Computed values

Experiment gives unstrained Se (trigonal selenium, P3121) a highest zone-centre phonon of 237 cm⁻¹ (single crystal, A1, Raman). MACE-MPA-0+D3(BJ) (machine-learned potential) predicts that Se in P3121 (+1.2% shear strain between [0001] and [11-20]) (remark: doubtful: it relaxed to a cell whose proportions differ from the given one's by over 8%; without LO-TO splitting) has a highest Γ-point phonon frequency of 205 cm^-1.
Experimentally, BaTiO3 (P4mm) has a smallest direct gap of 3.05 eV (298 K, optical absorption). HSE06 hybrid DFT predicts that tetragonal barium titanate in P4mm has a calculated minimum direct band gap of 3.588 eV.
MS2 gives trigonal Sn2GeTe3 in P-3m1 (ε_biax = +2% in the (0001) plane) an average volume per atom of 29 Å³ per atom.
PET-MAD-S 1.6 (machine-learned potential) gives HfS in P63mc an average volume per atom of 20 Å³ per atom.
DFT (PBEsol) gives monoclinic ordered HfGe0.5Si1.5 in C2 a ΔHf of -0.6 eV/atom.
AM05 predicts that rhombohedral Pb3Ge7 in R3m (remark: doubtful: it includes the strain energy of another functional's geometry) has a ΔHf of 0.2 eV/atom.
DFT (PBE) predicts that tetragonal Sn2GeSiTe8 in P-42m (remark: doubtful: it includes the strain energy of another functional's geometry) has a ΔHf of 0.1 eV/atom.
MACE-MPA-0 (machine-learned potential) predicts that monoclinic Mn2Rh2SbIn3 in Pm has an average volume per atom of 18 Å³ per atom.